First-principles data

one Re atom on free-standing monolayer h-BN with a divacancy / rev-vdW-DF2 on r2SCAN+rVV10 geometries (remark: the same calculation in r2SCAN+rVV10 missed its lab check) / energy change from an adatom on the pristine sheet to the most stable site: -8.52 eV / energy at the top of the pass-through path measured from the adatom state on the pristine monolayer: -7.38 eV
single rhenium atom on free-standing graphene with a four-atom vacancy centred on one C with its three neighbours, its 6 edge atoms each bonded to one H / HSE06+rVV10 on r2SCAN+rVV10 geometries (remark: the same calculation in r2SCAN+rVV10 missed its lab check; a lower state that displaces an atom of the sheet isn't counted) / energy change from an adatom on the pristine sheet to the most stable site: -1.73 eV